Computed values

Calculations on an In atom (bonded to 4 O; to 5 O without the defect; 2.88 Å from the defect) at an O vacancy (charge 0; the missing O was bonded to 3 In and 1 Zn; nearest metals In at 1.7 Å, Zn at 2.0 Å, In at 2.5 Å, In at 2.9 Å and In at 2.9 Å) in amorphous InGaZnO4 of low density (5.53 g/cm³) with LAK on r2SCAN geometries (remark: such values missed their lab check, which had only other elements; a learned potential made the glass; the sign means little, as η is near 1) yield a ¹¹⁵In quadrupolar coupling constant C_Q of -213 MHz.